indium zinc oxide (amorphous, 1 In per 1 Zn), In atom (bonded to 5 O; 3.19 Å from the defect) at interstitial H (charge -1; as a hydroxyl; nearest metals In at 2.2 Å, Zn at 2.3 Å, Zn at 2.3 Å, Zn at 2.5 Å and Zn at 2.8 Å) by LAK on r²SCAN geometries (remark: such values missed their lab check, which had only other elements; a learned potential made the glass; it may ionize in a larger cell; metals trap two of the electrons, and in HSE06 such forms are almost never as stable as charge +1) -> nuclear quadrupole interaction constant C_Q(¹¹⁵In) -192 MHz